Calculated properties

We ran r2SCAN+rVV10 on BiCuTiO4 (space group Pc) and found that its formation energy from the elements is -2.02 eV/atom.
When Ga3Cr6CN2 (space group P6_322) is calculated with r2SCAN, the formation energy from the elements is -0.34 eV/atom.